Simulation summary

compound & space group & method & result \\
\hline
Ba$_2$SrY$_2$Cu$_2$PtO$_{10}$ & C2/m & r2SCAN+U & Ba 5p electron count per atom (filled states) 5.9; barium 5p band centre (filled states only, valence band top at zero) -11.44 eV; Y 4d electron count per atom (filled states) 1.3; yttrium 4d band centre (filled states only, valence band top at zero) -2.84 eV; Cu 3d electron count per atom (filled states) 9.2; copper 3d band centre (filled states only, valence band top at zero) -3.81 eV \\
Co$_2$AuSi$_4$ & R$\bar{3}$m & DFT-r2SCAN & shear modulus of elasticity 50.6 GPa; elastic modulus 137 GPa; ν 0.36; mass density 7.35 g/cm3; bulk modulus −V(∂P/∂V) 162 GPa; universal elastic anisotropy (A$_U$) 2.4 \\
ZnW$_2$O$_6$ & Cc & DFT-HSE06 & calculated band gap E$_g$ 0.51 eV \\
Ba$_2$Ag$_3$AuGa$_4$ & P$\bar{4}$m2 & DFT-r2SCAN & imaginary dielectric function ε$_2$ (interband only) at 0.5 eV 81; imaginary dielectric function ε$_2$ (interband only) at 0.75 eV 42; imaginary dielectric function ε$_2$ (interband only) at 1 eV 33; imaginary dielectric function ε$_2$ (interband only) at 1.25 eV 31; imaginary dielectric function ε$_2$ (interband only) at 1.5 eV 27; imaginary dielectric function ε$_2$ (interband only) at 2 eV 13 \\
CaCoGa$_6$ & P4/mmm & DFT-r2SCAN & spectral reflectance R(λ) at 450 nm 54 %; spectral reflectance R(λ) at 550 nm 57 %; spectral reflectance R(λ) at 633 nm 53 %; spectral reflectance R(λ) at 650 nm 51 % \\
Y$_5$IrPd$_2$ & Pbam & DFT-r2SCAN & ρλ along the worst axis 39.1 ×10⁻¹⁶ Ω m² \\
Zn$_{11}$AlSn & C2/m & DFT-r2SCAN & spectral reflectance R(λ) at 450 nm 87 %; spectral reflectance R(λ) at 550 nm 87 %; spectral reflectance R(λ) at 633 nm 87 %; spectral reflectance R(λ) at 650 nm 87 % \\
Pt$_3$Ga & I4/mcm & DFT-r2SCAN & lightness (L*) 82; a* -1; CIE 1976 b* coordinate -1; CIE 1976 a,b chroma 1 \\